Simulation summary

crystal & space group & system & method & remark & result \\
\hline
gas-phase reaction MoH2Cp2 + cyclo[OSiH2OSiH2OSiH2OSiH2] → MoH(OSiH2OSiH2OSiH2OSiH3)Cp2 & - & second reactant: a molecular model of a siloxane ring of four Si; surface modeled: silica & ωB97X-D3(BJ) & - & interatomic distance of the former Mo–H bond in the product 4.06 Å; residual Mo···H Mayer bond order in the product after cleavage of that bond 0.00; r(Mo–O) for the bond formed in the product 2.08 Å; MBO of the newly formed Mo–O bond in the product 0.58; r(Si–H) for the bond formed in the product 1.49 Å; MBO of the newly formed Si–H bond in the product 0.94 \\
layered hexagonal (held flat) GaN with Ca on 4.17% of the cation sites and Ta on 2.08% of the cation sites & - & stress-free, one quasi-random Ga45Ca2TaN48 cell & r2SCAN+rVV10 & - & mean atomic charge of Ga from Bader analysis 1.70 e; mean atomic charge of Ca from Bader analysis 1.42 e; mean atomic charge of Ta from Bader analysis 2.56 e; mean atomic charge of N from Bader analysis -1.70 e \\
the reaction CH3* → CH2* + H* on N/Ti-terminated TiN(100) & - & - & rev-vdW-DF2 & not checked against measurements & reaction energy for separately adsorbed reactants and products 1.52 eV \\
the fourth intermediate in the aqueous cleavage of the Si-N bond of Si(NH2)2F-NHSiH3 (a cluster model of silicon nitride) by H3PO4 & - & 1 further explicit water, etchant at 1 mol/L, associative path; at this point: adduct & B3LYP-D4/C-PCM & - & internuclear distance of the scissile Si–N bond to the leaving group 1.825 Å \\
MeOH adsorbed on W(110), with half a layer of O in threefold hollows (2×1) & - & molecular adsorption, coverage 0.88 nm⁻² & r2SCAN+rVV10 & - & shortest bond length between an O atom of the adsorbate and an W atom of the surface 2.26 Å; largest change in C-O bond length on adsorption 0.023 Å; largest change in O-H bond length on adsorption 0.015 Å; largest change in C-H bond length on adsorption -0.005 Å \\
amorphous In-Ga oxide (In:Ga = 3:1) & - & In atom (bonded to 5 O and 1 H; to 6 O without the defect; 1.98 Å from the defect) at an O vacancy holding two H (charge 0; as two H on metals; the missing O was bonded to 1 In and 2 Ga; nearest metals Ga at 1.8 Å, In at 2.2 Å, Ga at 2.5 Å, Ga at 2.9 Å and Ga at 3.5 Å) & r2SCAN & not checked against measurements; a learned potential made the glass; with the core hole its sign may differ & initial-state indium 1s core-electron binding energy minus its mean value in the film without defects 0.59 eV; initial-state contribution to the In 1s binding energy shift, referenced to the same atom with no defect present 0.40 eV \\
otherwise H-terminated Si(001)-(2×1) with rebonded SB steps & - & reaction AsH2* + H* → AsH* + H2(g) (elimination from an adsorbed fragment; the group's H leaves with the other site's H) at two neighbouring rebonded atoms at a step's foot (Si-AsH2 and Si-H), surface cell area 4.73 nm² & r2SCAN+rVV10 & not checked against measurements & reaction energy including product desorption, at the best site found 1.20 eV \\
an antiparallel bilayer of SnSe2 in AbC AcB stacking & - & at +4% biaxial strain, sites lettered from the bottom, anions in capitals & rev-vdW-DF2 with spin-orbit coupling & not checked against measurements & site-averaged interlayer electrostatic potential difference φ_upper − φ_lower 50.0 mV \\
gaseous IrCl(PF3) & - & name: chloro(trifluorophosphine)iridium & PBE0-D3(BJ)//ωB97X-D3(BJ) & not checked against measurements & adiabatic ionization potential 8.79 eV; vertical EA 2.99 eV; AEA 3.27 eV; VDE of the anion 3.54 eV \\
gas-phase dissociative ionization e⁻ + SiMeI → SiMe + I⁺ + 2 e⁻ & - & - & B2GP-PLYP-D3(BJ)//ωB97X-D3(BJ) & not checked against measurements & thermochemical threshold Eth(0 K) 13.33 eV \\
Bi_3 cluster on the clean AlN(101̄0) surface & - & lowest-energy structure found, unreacted with the surface & r2SCAN+rVV10 & this method missed its lab check & average adatom–adatom binding energy per atom of the cluster, isolated-adatom reference (positive = attractive) 0.64 eV; energy to remove one atom from the cluster as an isolated adatom 0.62 eV; E_bind per atom, free-atom reference (positive = stable) 2.66 eV \\
gaseous Ta(NtBu)(NMe2)2 & - & name: (tert-butylimido)bis(dimethylamido)tantalum & ωB97M-V//ωB97X-D3(BJ) & - & energy change of the cation on relaxation from the neutral geometry -0.51 eV; change in anion energy upon geometry optimization from the neutral structure -0.01 eV \\
splitting of Si(CH₃)₂(OH)–OH (a cluster mimicking low-k organosilica) at the Si–O bond by F⁻ in water & - & extra explicit waters: 3, etchant: 1 M, mechanism: associative & ωB97M-V/SMD//B3LYP-D4 & this method missed its lab check & electronic energy ΔE of the prereaction complex referenced to the free reactants -49.1 kJ mol⁻¹; electronic energy of TS1 (Si–F bond formation) relative to the isolated reactants -0.4 kJ mol⁻¹; relative electronic energy of the adduct intermediate (separated reactants set to zero) -9.7 kJ mol⁻¹; electronic energy of the silicon–oxygen bond cleavage transition state (TS2) referenced to the infinitely separated reactants 27.7 kJ mol⁻¹; electronic energy ΔE of the product complex referenced to the free reactants -26.1 kJ mol⁻¹ \\
dissociation of adsorbed SiClF₃ into SiF₃* and Cl* on Si-terminated C54 TiSi₂(111) & - & - & harmonic transition-state theory on RPBE//rev-vdW-DF2 & the reactant is unbound in this method, so this means little & decadic logarithm of the forward rate coefficient in s⁻¹ at 200 °C 2.1; decadic logarithm of the forward rate coefficient in s⁻¹ at 300 °C 3.9; decadic logarithm of the forward rate coefficient in s⁻¹ at 400 °C 5.1 \\
a-InGaZnO₄ & - & O atom (bonded to 1 In, 1 Ga and 1 Zn at 1.83 to 2.12 Å), quenched structure 1, no defects & HSE06 on r2SCAN geometries & such values missed their lab check; a learned potential made the glass & nuclear quadrupole coupling constant C_Q of ¹⁷O 5.25 MHz \\
α-germanium & - & substitutional Ti impurity, μ_tot(q = 0) = 0 μB, μ_tot(q = -1) = 1 μB & HSE06 & such energies were too low in their lab check & vertical emission energy for radiative capture of an electron by the defect in charge state 0 0.38 eV; E_abs for electron photoemission to the conduction band from q = -1 (vertical) 0.45 eV; classical (Franck-Condon) emission energy for radiative hole capture at charge -1 0.34 eV; vertical excitation energy from the VBM to the defect level, initial charge state 0 0.41 eV \\
the aqueous oxidation of the Si-Ge bond of SiH(OH)2-GeH3 (a cluster model of SiGe) by HO2⁻ & - & 3 further explicit waters, etchant at 1 mol/L, multistep oxidation & LC-ωPBE-D3(BJ)/SMD//B3LYP-D4 & this method missed its lab check; ωB97M-V's barriers for Ge and SiGe are far above those from measured etch rates & Gibbs free energy barrier at 25 °C (largest rise from the reactants or any preceding minimum) 52.8 kJ mol⁻¹; log10 k (Eyring, per bond, k in s⁻¹, 25 °C, 1 M etchant) 3.5 \\
W5Si3 & I4/mcm & interstitial W & r2SCAN + transition-state theory with r2SCAN vibrations & this method missed its lab check on diffusion in compounds; its lowest form is W on Si's site plus Si interstitial; a lower path may exist & log10(D_defect,c / cm² s⁻¹) at 300 °C -23.2 \\
perovskite SrTiO3 with 3 Ba for Sr in 4 formula units & - & lowest arrangement found, (110) film at -2% biaxial strain, space group Pmm2, pseudocubic axes a ≤ b, single domain at 0 K and fixed strain & LDA & the same calculation in r2SCAN+rVV10 missed its lab check; for one orientation of the dopants; the cell is polar, so this may be a frozen ferroelectric's response; omits the quantum motion that keeps real SrTiO3 non-polar & directionally averaged static relative permittivity εr 101; out-of-plane static dielectric constant 87.9; static εr (E ∥ a) 94.7; static dielectric constant along b 94.7; static permittivity εc 113 \\
non-crystalline In-Ga oxide of metal composition In:Ga = 2:1 & - & In atom (bonded to 6 O at 2.06 to 2.35 Å), quenched structure 2, no defects & r2SCAN & such values missed their lab check, which had only other elements; a learned potential made the glass & ¹¹⁵In NMR quadrupolar coupling parameter C_Q 109 MHz; η (EFG) 0.64 \\
cubic iridium & Fm3̄m, No. 225 & unsupported 0.89-nm-thick nanosheet with (111) faces, made, 4 monolayers & r2SCAN & - & density of states at the Fermi level 1.02 states/(eV atom) \\
amorphous Ta2O5 with 4.7 OH per nm² & - & reaction [C4H9S]* + HfCl4 → Cl* + [C4H9S]HfCl3* at a full inhibitor layer of butanethiol (bound by BuSH + OH* → C4H9S* + H2O; 3.1 per nm²), less one molecule per cell,, 1.27 nm² cell & r2SCAN+rVV10 & not checked against measurements; one patch of a glass that a learned potential made; the slab has a lower form & ΔE, separated reactants → adsorbed products -1.78 eV; reaction energy including product desorption, relative to the separated reactants 0.45 eV \\
fluorinated rutile TiO2(110), with 5.2 terminal F and 5.2 bridging F per nm² & - & etch step *TiF2 + *O + HF(g) + HF(g) → *TiF2-F + *O-H + HF(g) (HF splitting its H-F bond over TiF2 and O, with a second HF as the proton's relay), at a site where one Ti atom starts bonded to O at 1.86, O at 1.90, O at 1.90, O at 2.02, F at 1.97, F at 1.97 Å, 1.15 nm² cell & rev-vdW-DF2//r2SCAN+rVV10 & not checked against measurements; a better way to the gas may need less; sensitive to the slab's thickness; the surface is metastable, as it has a lower form & desorption energy of the volatile product 0.29 eV \\
bare Co(0001) & - & reaction MoO2Cl2 → MoO2Cl* + Cl* at a full inhibitor layer of ethanol (bound by EtOH → C2H5O* + ½ H2; 5.4 per nm²), 1.47 nm² cell, gas at 10 Pa & transition-state theory on optB88-vdW//r2SCAN+rVV10 & not checked against measurements; from a constrained structure, not a true saddle; the adsorbed precursor is ionized, so this holds only at about one per cell; the inhibitors move aside, over an unknown barrier; the top may be a constrained point on the way into the layer; with estimated vibrations & log10 of the first-order rate constant for reaction of the adsorbed species, in s⁻¹, at 400 °C 8.4 \\